Computed values

Formula	Symmetry	observed	Method	Result
Rh$_{2}$Ni	Immm	-	r2SCAN	magnetization M 0.56 μB/atom
Bi2Se3	C2/m	Bi2Se3 (rhombohedral, R-3m): band gap = 0.3 eV (single crystal)	QSGW	lowest direct quasiparticle bandgap at the QSGW level 1.15 eV